DFT results

At the the RPA on two polymorphs (on r²SCAN's orbitals) level, TaPd2 (space group I4/mmm) shows an energy above the other structure by the RPA of 6 meV per atom.
At the the RPA on two polymorphs (on r²SCAN's orbitals) level, ZrO2 (space group P21/m) shows an energy above the other structure by the RPA of 22 meV per atom.